Task: estimate the PET-OMAD-S (machine-learned potential) result for YScAlN3 (P3m1).
Answer: ΔEf -1.64 eV/atom

Task: estimate the SevenNet-0 (machine-learned potential) result for TaNb6In (Pm-3).
Answer: ΔEf 0.01 eV/atom

Task: estimate the r2SCAN+rVV10 result for HfSiSe (P4/nmm).
Answer: ΔEf -1.13 eV/atom

Q: What does DFT-LDA give for Cd2Zn2S3Te (P3m1)?
A: The ΔEf is -0.60 eV/atom.

Task: estimate the GGA-PBEsol result for B4Al3Sb4As3 (R3m).
Answer: ΔEf 0.18 eV/atom

Task: estimate the GGA-PBEsol result for ScAlB2N4 (Pm).
Answer: ΔEf -1.13 eV/atom

Task: estimate the MACE-MPA-0+D3(BJ) (machine-learned potential) result for LaY3Ag4Te8 (P1).
Answer: ΔEf -0.92 eV/atom

Task: estimate the DFT-LDA result for HfNb3S6 (R-3).
Answer: ΔEf -1.26 eV/atom

Q: What does r2SCAN+rVV10 give for Al5NP4 (Imm2)?
A: The ΔEf is -0.78 eV/atom.

Q: What does rVV10 give for SnPb2GeSe8 (P2/m)?
A: The ΔEf is -0.16 eV/atom.

Q: What does mBEEF give for Sr3CaS4 (Pm-3m)?
A: The ΔEf is -2.40 eV/atom.

Q: What does MACE-MPA-0 (machine-learned potential) give for Hf4Ir4Bi3Sb (P-43m)?
A: The ΔEf is -0.66 eV/atom.

Task: estimate the SevenNet-l3i5 (machine-learned potential) result for ZrTiMo2N4 (Pmmm).
Answer: ΔEf -0.95 eV/atom

Task: estimate the r²SCAN result for VPd5 (Cmmm).
Answer: ΔEf -0.23 eV/atom

Q: What does GGA-PBEsol give for LaPdGaSi (R3m)?
A: The ΔEf is -0.84 eV/atom.

Q: What does BLYP give for BaAg2MoS4 (I222) (remark: not the ground state)?
A: The ΔEf is -0.86 eV/atom.

Q: What does mBEEF give for Y2N (R-3m)?
A: The ΔEf is -1.22 eV/atom.

Q: What does DFT-LDA give for Mg2Cu3PtZn6 (Imm2) (remark: doubtful: it includes the strain energy of another functional's geometry)?
A: The ΔEf is -0.18 eV/atom.

Q: What does HSE give for IrRh2 (Immm) (remark: doubtful: it includes the strain energy of another functional's geometry)?
A: The ΔEf is -0.02 eV/atom.

Q: What does GGA-PBEsol give for BaAg2SiTeS2Se (Cm)?
A: The ΔEf is -0.76 eV/atom.

Q: What does rSCAN give for CsNaLiLaI6 (R3) (remark: doubtful: it includes the strain energy of another functional's geometry)?
A: The ΔEf is -1.74 eV/atom.

Task: estimate the optB86b-vdW result for Rb2KPdCl5F (Cm) (remark: doubtful: it includes the strain energy of another functional's geometry).
Answer: ΔEf -1.68 eV/atom

Q: What does r2SCAN+D3(BJ)-ATM give for InGa2B2As5 (Imm2)?
A: The ΔEf is -0.13 eV/atom.

Task: estimate the r²SCAN result for K3BiSe4 (Cmmm).
Answer: ΔEf -0.79 eV/atom